DFT results

Compound & Space group & Theory & DFT bandgap difference ΔE$_g$ (fluorite minus original phase) [eV] & Volume change on transformation to the fluorite structure [%] \\
\hline
rutile-type ZrO$_2$ & P4$_2$/mnm, tetragonal & the relaxation of a second structure type (r2SCAN) & -0.24 & -14.6 \\
CdF$_2$ & P4$_2$/mnm, tetragonal & the relaxation of a second structure type (r2SCAN) & 0.22 & -14.5 \\